Calculated properties

compound	space group	case	method	remark	valence band maximum below the vacuum level [eV]
monoclinic Ag1 S2 Y1	P2/m	(100) facet, 19.4 Å film	HSE06	-	5.48
B1 Rb1 S2	-	(11-20) surface slab, about 8 Å thick, with Na for the outermost Rb	PBEsol	-	5.00
monoclinic Al2 Ga1 P2 Sb1	Cm	(010) facet, 4.0 Å film	PBEsol	-	5.56
orthorhombic F3 Fe1 Na1	Pnma	(100) facet, 5.7 Å film	HISS	doubtful: this k-mesh is coarse for a metal	6.34
rhombohedral Au1 Ba2 N1	R-3m	(11-20) facet, 10.0 Å film	HSE06	-	3.00
monoclinic Hf1 Pt2 Se3 Te3	Cm	2D form, 1 layer	EV93	doubtful	4.21
ordered In0.5Ga0.5Se0.5Te0.5	-	2D form	PBEsol	doubtful	4.90
tetragonal Ag1 B1 O2	I-42d	(110) facet, 4.9 Å film	r2SCAN	-	5.54
tetragonal Al2 Mo1 O6	P42/mnm	(001) facet, 17.1 Å film	r2SCAN-L	-	5.19
orthorhombic Cs1 P1 S1 Se2	Immm	(110) facet, 5.7 Å film	PBEsol	-	4.99
monoclinic Al1 Cd1 Cu1 S3	Cm	(010) facet, 7.6 Å film	HSE06	-	6.21
orthorhombic ordered InTe0.5S0.5	Pmn21	(110) facet, 12.5 Å film	r2SCAN	-	5.36
rhombohedral Ag1 Cu1 F6	R-3	(10-10) facet, 4.5 Å film	vdW-DF-C09	-	8.70
gray tin (Sn)	-	(311) facet, 5.9 Å film, hydrogen-capped	HSE06	-	5.39
monoclinic Bi1 In3 S6	P21/m	(010) facet, 5.8 Å film	HSE06	-	6.09
orthorhombic Ca1 Pb2 Te3	Immm	(010) facet, 16.0 Å film	HSE12	-	4.94